Computed values

Calculations on aqueous [Mn(C2O4)(H2O)4] (octahedral, sextet, ligand bound by 2 carboxyl O; ligand, in any protonation state: oxalate) with ωB97M-V/SMD//B3LYP-D4 with no outer waters yield a lowest Wiberg bond order from Mn to the ligand's carboxyl O of 0.18, a highest Wiberg bond order from Mn to the ligand's carboxyl O of 0.19 and a Wiberg bond order from Mn to water of 0.14.
Calculations on aqueous [Mn(C6H5O7)(H2O)4]⁻ (octahedral, sextet, ligand bound by 2 carboxyl O, protonated at alcohol O; ligand, in any protonation state: citrate) with ωB97M-V/SMD//B3LYP-D4 with no outer waters yield a lowest Wiberg bond order from Mn to the ligand's carboxyl O of 0.17, a highest Wiberg bond order from Mn to the ligand's carboxyl O of 0.20, a lowest Wiberg bond order from Mn to water of 0.13 and a highest Wiberg bond order from Mn to water of 0.16.